First-principles data

* a free-standing (101) film of 6 cation layers cut from tetragonal (P42/nmc) HfO2, indexed on a 3.6 × 3.6 × 5.2 Å cell, bare, doped with 1 Mg for Hf and 1 O vacancy per 45 Å² cell, dopants in the second cation layer: one-shot HSE06 on r2SCAN+rVV10 orbitals and geometries (remark: the same calculation in r2SCAN+rVV10 missed its lab check; the doped film is only metastable; includes the doped film's leaving its phase with the dopants in the middle) segregation energy from the film's middle (negative if favorable) 0.624 eV per Mg
* a free-standing (10-10) film of 8 cation layers cut from α (corundum, R-3c) Al2O3, indexed on a 4.8 × 4.8 × 13.0 Å cell, 2×1 cell, bare, doped with 2 Mg for Al and 1 O vacancy per 123 Å² cell, dopants in the second cation layer: PBEsol on r2SCAN+rVV10 geometries (remark: the same calculation in r2SCAN+rVV10 missed its lab check; includes a move of the O vacancy to the surface) segregation energy from the film's middle (negative if favorable) -0.434 eV per Mg